Calculated properties

Formula & Space group & Case & Method & Volume [Å³/atom] \\
\hline
Ni3Cu5 & P4mm & +2% uniaxial strain along [110] & PET-OMat-S (machine-learned potential) & 11.4 \\